Calculated properties

PbSi₂ (space group P2/m) by hybrid DFT (HSE06) => DOS within ~0.4 eV of EF 0.077 states/eV per atom
Si₄C₃Ge (space group P-43m), +1% biaxial strain in the (001) plane, other dimensions held by hybrid DFT (HSE06) => DOS within ~0.2 eV of EF 0.054 states/eV per atom
BaSrAg₄Ge₂Si₂ (space group Amm2), +1.5% biaxial strain in the (001) plane by DFT (r2SCAN) (remark: without LO-TO splitting) => ω_max(Γ) 313 cm⁻¹
LiCuGa₂Se₄ (space group I-42m), +1% uniaxial strain along [100], other dimensions held by DFT (r2SCAN) => lowest Γ-point phonon frequency excluding acoustic modes (imaginary reported as negative) 71.45 cm⁻¹
NbCu (space group P2/m) by DFT-PBEsol => calculated band gap Eg 0.00 eV
Sr₃Ca₃GeO₈ (space group C2/m) by DFT-PBEsol => compression modulus 103 GPa
Mg₅ScPd₃Zn₃ (space group Imm2) by DFT (r2SCAN) => ΔHf -0.45 eV per atom
SrZnGa₄ (space group P6/mmm) by rMS-RPBEl => ΔHf -0.25 eV per atom